Computed values

Formula & System & Theory & Remark & Result \\
\hline
bare (0001) face of ruthenium & reaction HfCp(NMe2)3 → Hf(C5H5)(NMe2)2* + NMe2* (HfCp(NMe2)3 = (cyclopentadienyl)tris(dimethylamido)hafnium) at a full inhibitor layer of aniline (bound by aniline → C6H6N* + ½ H2; 1.9 per nm²), 1.57 nm² surface unit cell, gas-phase pressure of 10 Pa & transition-state theory on r2SCAN+rVV10 & not checked against measurements; an unconfirmed saddle; with estimated vibrations & log10 of the pre-exponential factor for the reaction from the adsorbed state in s⁻¹ at 250 °C 8.4; lg(k/s⁻¹) for the reaction starting from the adsorbed state, 250 °C -12.3 \\
amorphous SiO₂ with 4.1×10¹⁴ OH/cm² & reaction [C2H5O]* + MoO2Cl2 → Cl* + [C2H5O]MoO2Cl at a full inhibitor layer of ethanol (bound by EtOH + OH* → C2H5O* + H2O; 3.4 per nm²), less one molecule per cell,, 1.45 nm² surface unit cell, gas-phase pressure of 10 Pa & transition-state theory on r2SCAN+rVV10 & not checked against measurements; one patch of a glass that a learned potential made; the slab has a lower form; with estimated vibrations & log10 of the pre-exponential factor for the reaction from the adsorbed state in s⁻¹ at 400 °C 13.2; lg(k/s⁻¹) for the reaction starting from the adsorbed state, 400 °C 3.7 \\
amorphous Si3N4 with 4.3 NH2 and 4.3 NH per nm² & reaction Mo(CO)6 → Mo(CO)5* + CO at a full inhibitor layer of benzotriazole (bound by benzotriazole + NH2* → C6H4N3* + NH3; 3.4 per nm²), 1.16 nm² cell, gas at 10 Pa & transition-state theory on r2SCAN+rVV10 & not checked against measurements; a higher saddle may lie on the way; from a constrained structure, not a true saddle; its edge-sharing tetrahedra may be unusually reactive; one patch of a glass that a learned potential made; the constraint may raise the top; the slab has a lower form; with estimated vibrations & log10 of the pre-exponential factor for the reaction from the adsorbed state in s⁻¹ at 250 °C 12.2; lg(k/s⁻¹) for the reaction starting from the adsorbed state, 250 °C -19.1 \\
amorphous HfO₂ with 6.7×10¹⁴ OH/cm² & reaction Hf(NMe2)4 → HfC8H24N4(H)* (in which the surface's O-H bond parts, with what it took from the surface in brackets; Hf(NMe2)4 = tetrakis(dimethylamido)hafnium) at a full inhibitor layer of butylphosphonic acid (bound by BuPO3H2 + OH* → PC4H10O3* + H2O; 3.3 per nm²), 1.19 nm² surface unit cell, gas-phase pressure of 10 Pa & transition-state theory on r2SCAN+rVV10 & not checked against measurements; an unconfirmed saddle; one patch of a glass that a learned potential made; with estimated vibrations & log10 of the pre-exponential factor for the reaction from the adsorbed state in s⁻¹ at 250 °C 9.9; lg(k/s⁻¹) for the reaction starting from the adsorbed state, 250 °C -1.6 \\
amorphous TiO₂ with 4.1×10¹⁴ OH/cm² & reaction MoCp2H2 → MoH(C5H5)2* + H* (MoCp2H2 = bis(cyclopentadienyl)dihydridomolybdenum), 1.46 nm² surface unit cell, gas-phase pressure of 10 Pa & transition-state theory on r2SCAN+rVV10 & this method missed its lab check on sticking probabilities; one patch of a glass that a learned potential made; with estimated vibrations & log10 of the pre-exponential factor for the reaction from the adsorbed state in s⁻¹ at 250 °C 13.7; lg(k/s⁻¹) for the reaction starting from the adsorbed state, 250 °C -3.8 \\
bare (110) face of molybdenum & reaction MoO2Cl2 → MoO2Cl* + Cl* at a full inhibitor layer of butanal (bound by butanal → C4H7O* + ½ H2; 5.9 per nm²), less one molecule per cell,, 1.54 nm² surface unit cell, gas-phase pressure of 10 Pa & transition-state theory on r2SCAN+rVV10 & not checked against measurements; from a constrained structure, not a true saddle; the adsorbed precursor is ionized, so this holds only at about one per cell; the top may be a constrained point on the way into the layer; with estimated vibrations & log10 of the pre-exponential factor for the reaction from the adsorbed state in s⁻¹ at 400 °C 11.8; lg(k/s⁻¹) for the reaction starting from the adsorbed state, 400 °C 12.3 \\
bare (111) face of copper & reaction HfCp2Cl2 → Hf(C5H5)2Cl* + Cl* (HfCp2Cl2 = dichlorobis(cyclopentadienyl)hafnium) at a full inhibitor layer of aniline (bound by aniline → C6H6N* + ½ H2; 5.4 per nm²), less one molecule per cell,, 1.48 nm² surface unit cell, gas-phase pressure of 10 Pa & transition-state theory on r2SCAN+rVV10 & not checked against measurements; a surface atom is drawn up, over an unknown barrier; from a constrained structure, not a true saddle; with estimated vibrations & log10 of the pre-exponential factor for the reaction from the adsorbed state in s⁻¹ at 250 °C 12.6; lg(k/s⁻¹) for the reaction starting from the adsorbed state, 250 °C -13.9 \\
TiN(100) (clean surface) & reaction [C5H7O2]* + MoCp2H2 → H* + [C5H7O2]MoH(C5H5)2* (MoCp2H2 = bis(cyclopentadienyl)dihydridomolybdenum) at a full inhibitor layer of acetylacetone (enol) (bound by Hacac → C5H7O2* + ½ H2; 3.4 per nm²), less one molecule per cell,, 1.78 nm² surface unit cell, gas-phase pressure of 10 Pa & transition-state theory on r2SCAN+rVV10 & not checked against measurements; from a constrained structure, not a true saddle; the constraint may raise the top; with estimated vibrations & log10 of the pre-exponential factor for the reaction from the adsorbed state in s⁻¹ at 250 °C 12.3; lg(k/s⁻¹) for the reaction starting from the adsorbed state, 250 °C -15.5 \\
amorphous WO3 with 4.1 OH per nm² (a model of tungsten's native oxide) & reaction O-H* + Ru(C6H6)(chd) → O-Ru(chd)(C6H6·H)* (Ru(C6H6)(chd) = (benzene)(1,3-cyclohexadiene)ruthenium), 1.46 nm² cell, gas at 10 Pa & transition-state theory on r2SCAN+rVV10 & this method missed its lab check on sticking probabilities; a lower path may exist; one patch of a glass that a learned potential made; with estimated vibrations & log10 of the pre-exponential factor for the reaction from the adsorbed state in s⁻¹ at 250 °C 12.7; lg(k/s⁻¹) for the reaction starting from the adsorbed state, 250 °C 2.8 \\
amorphous Ta₂O₅ with 4.7×10¹⁴ OH/cm² & reaction HfCp(OMe)3 → Hf(C5H5)(OMe)2* + OMe* (HfCp(OMe)3 = (cyclopentadienyl)trimethoxohafnium), 1.27 nm² surface unit cell, gas-phase pressure of 10 Pa & transition-state theory on r2SCAN+rVV10 & this method missed its lab check on sticking probabilities; crowded by its periodic images; includes a rearrangement of the surface; one patch of a glass that a learned potential made; the saddle may be that of another motion; the slab has a lower form; with estimated vibrations & log10 of the pre-exponential factor for the reaction from the adsorbed state in s⁻¹ at 250 °C 14.2; lg(k/s⁻¹) for the reaction starting from the adsorbed state, 250 °C 7.1 \\
bare (110) face of tungsten & reaction [C2H5O]* + HfI4 → I* + [C2H5O]HfI3 at a full inhibitor layer of ethanol (bound by EtOH → C2H5O* + ½ H2; 6.7 per nm²), less one molecule per cell,, 1.48 nm² surface unit cell, gas-phase pressure of 10 Pa & transition-state theory on r2SCAN+rVV10 & not checked against measurements; a lower path may exist; from a constrained structure, not a true saddle; the reference layer relaxed to a lower form; the top may be a constrained point on the way into the layer; with estimated vibrations & log10 of the pre-exponential factor for the reaction from the adsorbed state in s⁻¹ at 250 °C 12.9; lg(k/s⁻¹) for the reaction starting from the adsorbed state, 250 °C -3.0 \\
dimerized Si(100)-(2×1) surface saturated with one H atom per dimer atom & reaction Si-H* + HfI4 → Si-HfI3* + HI, 1.18 nm² surface unit cell, gas-phase pressure of 10 Pa & transition-state theory on r2SCAN+rVV10 & this method missed its lab check on sticking probabilities; with estimated vibrations & log10 of the pre-exponential factor for the reaction from the adsorbed state in s⁻¹ at 250 °C 12.1; lg(k/s⁻¹) for the reaction starting from the adsorbed state, 250 °C -4.1 \\
bare Co(0001) & reaction HfCl4 → HfCl3* + Cl* at a full inhibitor layer of butanethiol (bound by BuSH → C4H9S* + ½ H2; 6.1 per nm²), 1.47 nm² cell, gas at 10 Pa & transition-state theory on r2SCAN+rVV10 & not checked against measurements; an inhibitor lifts off the surface, over an unknown barrier; from a constrained structure, not a true saddle; includes a rearrangement of the surface; with estimated vibrations & log10 of the pre-exponential factor for the reaction from the adsorbed state in s⁻¹ at 250 °C 12.1; lg(k/s⁻¹) for the reaction starting from the adsorbed state, 250 °C -9.3 \\
hydroxylated monoclinic ZrO2(-111), with 4.5 bridging OH per nm² & reaction O-H* + Ru(tmm)(CO)3 → O-Ru(CO)3(tmm·H)* (Ru(tmm)(CO)3 = tricarbonyl(trimethylenemethane)ruthenium) at a full inhibitor layer of (dimethylamino)trimethylsilane (bound by SiMe3(NMe2) + H* → SiC3H9* + C2H7N; 3.0 per nm²), 1.33 nm² cell, gas at 10 Pa & transition-state theory on r2SCAN+rVV10 & not checked against measurements; from a constrained structure, not a true saddle; with estimated vibrations & log10 of the pre-exponential factor for the reaction from the adsorbed state in s⁻¹ at 250 °C 13.2; lg(k/s⁻¹) for the reaction starting from the adsorbed state, 250 °C -27.0 \\
amorphous MoO₃ with 4.1 OH/nm² (model of the native oxide on Mo) & reaction O-H* + Hf(NMe2)4 → O-Hf(NMe2)3* + HNMe2 (Hf(NMe2)4 = tetrakis(dimethylamido)hafnium) at a full inhibitor layer of ethanol (bound by EtOH + OH* → C2H5O* + H2O; 3.4 per nm²), 1.46 nm² surface unit cell, gas-phase pressure of 10 Pa & transition-state theory on r2SCAN+rVV10 & not checked against measurements; from a constrained structure, not a true saddle; may be too low, as electrons probably enter the slab's coarsely sampled conduction band; one patch of a glass that a learned potential made; with estimated vibrations & log10 of the pre-exponential factor for the reaction from the adsorbed state in s⁻¹ at 250 °C 13.1; lg(k/s⁻¹) for the reaction starting from the adsorbed state, 250 °C 4.6 \\